Computed values

full-Heusler HfCo2Ga, -3% uniaxial strain along [111] | r2SCAN+SOC | density of states N(E) averaged over approximately E_F ± 0.2 eV: 0.329 states/eV per atom | largest atomic spin magnetic moment: 0.742 Bohr magnetons | largest single-atom μ_orb (magnitude): 0.020 Bohr magnetons